Simulation summary

With SevenNet-l3i5 (machine-learned potential), we obtain for BaTiS4 [C2/c] a formation energy per atom of -1.32 eV atom⁻¹.